With optB88-vdW, we obtain for a (11-20)-oriented delafossite silver indium oxide surface (4.9 Å thick film) an EA of 4.61 eV. Calculations on the (110) surface of Si [C2/m] (10.2 Å film, hydrogen-capped) with r²SCAN yield an EA of 3.38 eV. Calculations on an isolated sheet of CdI2-type hafnium(IV) sulfide (5-layer-thick film) with PBE+D3(BJ) yield an EA of 5.23 eV. With PBE+D3(BJ), we obtain for an isolated sheet of triclinic Sn3Se2S4 [P-1] (number of layers: 1) an EA of 5.17 eV. Calculations on an isolated sheet of hexagonal indium(II) sulfide [P63/mmc] (4-layer-thick film) with DFT-LDA yield an EA of 5.23 eV. Calculations on a (110)-oriented tetragonal Pb2SSe surface [P4/mmm] (12.0 Å thick film) with GGA-PBEsol yield an EA of 3.52 eV. With HSE06@PBE, we obtain for a (001)-oriented film of silicon(IV) oxide (thickness t ≈ 9 Å) an EA of 3.62 eV. Calculations on a (11-20)-oriented trigonal silver aluminum ditelluride surface [P3m1] (6.6 Å thick film) with GGA-PBEsol yield an EA of 4.66 eV. With GGA-PBEsol, we obtain for a (11-20)-oriented wurtzite zinc monosulfide surface [P63mc] (7.6 Å thick film) an EA of 3.47 eV. When ZnS (cubic, F-43m) is measured, the electron affinity is 3.9 eV (298 K). Calculations on a (010)-oriented orthorhombic In2GaP3 surface [Imm2] (18.2 Å thick film) with rSCAN yield an EA of 3.96 eV. Calculations on a (110)-oriented cubic aluminium nitride surface [F-43m] (4.7 Å thick film) with GGA-PBE yield an EA of 3.56 eV. Measurements on AlN (P63mc) find an electron affinity of 1.9 eV. With PBE+D3(BJ), we obtain for an isolated sheet of orthorhombic arsenious oxide [Fdd2] (number of layers: 1) an EA of 2.09 eV. Calculations on a sheet of HfPtS4 [P2/m] (2 layers) with HSE06@PBE (remark: doubtful: the cells may differ in a second way, such as a distortion that only some of them made, so their differences needn't come from the stated change) yield an EA of 4.96 eV. Calculations on the (11-20) surface of Mg2AsCl [R3m] (8.7 Å film) with LAK yield an EA of 4.13 eV. With GGA-PBEsol, we obtain for a (11-20)-oriented trigonal SrCaCu2Sb2 surface [P-3m1] (9.0 Å thick film) an EA of 3.02 eV. Calculations on an isolated sheet of In5GaTe2Se4 with GGA-PBEsol yield an EA of 4.31 eV.